crystal & symmetry & case & method & remark & result \\
\hline
baddeleyite (ZrO₂) & - & Y-Nb pair (Y_Zr–Nb_Zr), charge +1, spin 1/2, about C1 symmetry, nucleus: Zr with 7 O at 2.03 to 2.34 Å, 2.17 Å from the atom with the most spin & r2SCAN on HSE06 geometries & the isotropic part lacks core polarization; in a test radical the isotropic part was over 25% off the all-electron value & b(⁹¹Zr) (axial hf coupling, A∥ = a + 2b) 0.53 MHz \\
[TiO(H₂O)₅]²⁺ + C₄H₆O₅ ⇌ [TiO(C₄H₆O₅)(H₂O)₄]²⁺ + H₂O in water & - & ligand, in any protonation state: L-malate & ωB97M-V/C-PCM//B3LYP-D4 with no outer waters & not checked against measurements, and ωB97M-V/SMD's mean absolute error on binding constants is 9.3 log units & log K at 25 °C -1.1 \\
cubic Y2O3 & Ia-3 & Ca on Y's site next to F on O's site, charge -1, spin 1/2, on the Y site with 6 O at a mean 2.28 Å, about C1 symmetry, nucleus: Ca with 5 O at 2.27 to 2.38 Å and 1 F at 2.30 Å, part of the defect, 4.24 Å from the atom with the most spin & PBEsol on HSE06 geometries & - & CQ(⁴³Ca) -3.86 MHz; integrated spin magnetization in the atom's Voronoi volume 0.002 electrons \\
ordered Hf₀.₅Zr₀.₅O₂ & P2₁ & Re-for-Zr substitution (Re_Zr), an ordered alloy & r2SCAN with HSE06 band edges & - & ZPL energy for hole capture by the 0 charge state 3.07 eV; E_rel (h⁺ capture at q = 0) 1.22 eV; mean phonon energy of the q → q + 1 hole-capture transition with q = 0 59 meV; lower bound on the HR factor for hole capture at charge 0 20.7; classical barrier for nonradiative hole capture in charge state 0 0.71 eV; emission FWHM at room temperature for hole capture in charge state 0 0.70 eV \\